Simulation summary

r2SCAN+rVV10+SOC run on Ca2Pd3 (P4/mbm), (100) surface, 14.0 Å film finished: density of states within about 0.2 eV of the Fermi level = 0.312 states/eV per atom
DFT (LDA) run on Mg2Rh2Al (100) surface (#127), 9.4 Å thick layer finished: density of states within about 0.2 eV of the Fermi level = 0.454 states/eV per atom
DFT-PBEsol run on Sc4SbTe3 (100) surface (#139), 5.8 Å thick layer (remark: doubtful) finished: density of states within about 0.2 eV of the Fermi level = 0.687 states/eV per atom
r2SCAN+SOC run on BaCu2Si (Pmmn), (100) surface, 4.2 Å film finished: density of states within about 0.2 eV of the Fermi level = 0.648 states/eV per atom